At the r2SCAN level, Cu2Mg3S4 in R-3m, rhombohedral shows a total magnetic moment per atom of 0.00 Bohr magnetons per atom.

At the vdW-DF-cx level, Mg2HfN2 in P-3m1, trigonal shows a total magnetic moment per atom of 0.00 Bohr magnetons per atom.

According to r2SCAN, MgZr3O in Pm-3m has a total magnetic moment per atom of 0.00 Bohr magnetons per atom.

At the r2SCAN level, Ti3V5C3 in P4/mmm, tetragonal shows a total magnetic moment per atom of 0.00 Bohr magnetons per atom.

At the r2SCAN level, KY3ThCoNi2C9 in Pc, monoclinic shows a total magnetic moment per atom of 0.00 Bohr magnetons per atom.

According to r2SCAN, HfO in P-62m, hexagonal has a total magnetic moment per atom of 0.00 Bohr magnetons per atom.

According to r2SCAN, Zn2SnGeN4 in Pmn21 has a total magnetic moment per atom of 0.00 Bohr magnetons per atom.

At the r2SCAN level, Cd3Zn13O2S14 in P-4m2, tetragonal shows a total magnetic moment per atom of 0.00 Bohr magnetons per atom.

At the r2SCAN level, InGaZr2Te2 in P-4m2 shows a total magnetic moment per atom of 0.00 Bohr magnetons per atom.

According to r2SCAN, Ta2Ga in I4/mmm (remark: the magnetic order is undecided) has a total magnetic moment per atom of 0.13 Bohr magnetons per atom.

According to r2SCAN, DyCo2Si2 in I4/mmm, tetragonal (remark: 4f moments left out) has a total magnetic moment per atom of 0.00 Bohr magnetons per atom.

At the r2SCAN level, BaSr2Cu2Sc2O5S2 in I4/mmm, tetragonal shows a total magnetic moment per atom of 0.00 Bohr magnetons per atom.

At the r2SCAN level, TiTa4VW4 in R-3m (remark: the magnetic order is undecided) shows a total magnetic moment per atom of 0.00 Bohr magnetons per atom.

According to r2SCAN, Hf3ZnN in Pm-3m, cubic has a total magnetic moment per atom of 0.00 Bohr magnetons per atom.

At the r2SCAN level, Hf3SiC2 in P63/mmc shows a total magnetic moment per atom of 0.00 Bohr magnetons per atom.

At the r2SCAN level, TiNb2V9B8C4 in Cmmm, orthorhombic shows a total magnetic moment per atom of 0.00 Bohr magnetons per atom.